Simulation summary

Compound, Symmetry, Functional, Formation energy [eV per atom]
C2N2Nb3Zr, Pm, r2SCAN meta-GGA, -0.85